Computed values

r2SCAN gives D03 Fe3Ga (sheared by +4.5% between the [001] and [110] axes) a net magnetization of 1.91 μB per atom.